Computed values

DFT (r2SCAN) gives Na$_{2}$LaBiTeS$_{3}$ (Pm, #6) (+1% uniaxial deformation along [001]) an ε(0) of 26.5.
DFT-PBEsol predicts that CsN$_{3}$ (cesium azide) (R$\bar{3}$m, #166) has an ε(0) of 5.1.
DFT (r2SCAN) predicts that ordered Al$_{0.25}$Ga$_{0.75}$P$_{0.5}$Sb$_{0.5}$ (C2, #5) ((100) biaxial strain, ε = -3%) has an ε(0) of 12.9.
DFT-PBEsol predicts that In$_{2}$S$_{2}$Se (I4$_{1}$md, #109) has an ε(0) of 8.1.